Q: What does r2SCAN+rVV10 give for GaOSr3 [Pm-3m]?
A: The mean Bader basin volume (Sr) is 21.1 Å³, the mean Bader basin volume (Ga) is 52.7 Å³ and the mean Bader basin volume (O) is 16.5 Å³.

Q: What does r2SCAN give for TaPt3 [P21/m]?
A: The states at the Fermi level per eV per atom of its element (Ta 5d) is 0.48 and the states at the Fermi level per eV per atom of its element (Pt 5d) is 0.19.

Q: What does r2SCAN give for Hf2ZnAl [Amm2]?
A: The unscreened plasma energy of free electrons is 4.74 eV, the least unscreened plasma energy over polarisations is 3.69 eV, the lowest plasmon is 16.52 eV, the sunlight absorbed by an opaque piece is 46 %, the daylight through a 10 nm film is 35 % and the width of hyperbolic range is 0.00 eV.

Q: What does r2SCAN give for AgZnAl6 [Amm2]?
A: The mean Bader charge (Ag) is -1.01 e, the mean Bader charge (Zn) is -0.43 e and the mean Bader charge (Al) is 0.24 e.

Q: What does r2SCAN+rVV10 give for K4Pa3Se8U [R-3m]?
A: The states at Fermi level with spin-orbit coupling is 0.54 per eV per atom.

Task: estimate the r2SCAN+U result for lanthanum vanadite [Imma].
Answer: electron mass (along c) 1.9 m_e and electron mass (along a) 2.7 m_e

Q: What does r2SCAN+rVV10 give for PtS2Cl2 [C2/m]?
A: The elastic constant (C44) is 64.1 GPa, the elastic constant (C55) is 18.4 GPa, the elastic constant (C66) is 9.5 GPa, the elastic constant (C15) is 6.4 GPa, the elastic constant (C25) is -10.4 GPa and the elastic constant (C35) is -8.7 GPa.

Q: What does r2SCAN+rVV10 give for glycine silver nitrate [P21/c]?
A: The calculated least direct gap is 3.20 eV.

Task: estimate the r2SCAN result for Ag2HfO6Te [R3].
Answer: distance to the next valence band 0.00 eV

Task: estimate the r2SCAN+rVV10 result for ordered K1.5Li0.5PaS3 [C2/m].
Answer: band centre from the valence band top (filled shells, S 3p) -3.38 eV

Q: What does r2SCAN give for GePt3Sr [P4/nmm]?
A: The states at the Fermi level per eV per atom of its element (Sr 4d) is 0.13, the states at the Fermi level per eV per atom of its element (Pt 5d) is 0.23, the states at the Fermi level per eV per atom of its element (Ge 4s) is 0.022 and the states at the Fermi level per eV per atom of its element (Ge 4p) is 0.26.

Q: What does r2SCAN give for ordered Hf0.5Zr0.5Ni2Ga [P-6m2]?
A: The absorption of a small sphere in water (400 to 700 nm) is 13 μm²/μm³ and the absorption of a small sphere in water (700 to 1350 nm) is 7.1 μm²/μm³.